First-principles data

IrNaIO₆ (space group No. 149) was studied in r2SCAN meta-GGA, where its abs(C_Q) for Ir equals 514 MHz, its highest Ir NQR frequency equals 261 MHz and its η of the EFG at I equals 0.07.
Within r2SCAN with HSE06 band edges, the niobium self-interstitial in tetragonal dysprosium niobate is found to have a ZPL for capture of a valence-band hole (initial charge state +3) of 2.88 eV, a relaxation energy for hole capture in charge state +3 of 1.52 eV, a PL peak position for radiative hole capture by the +3 charge state of 1.36 eV and an emission linewidth at room temperature for hole capture by the +3 charge state of 0.81 eV.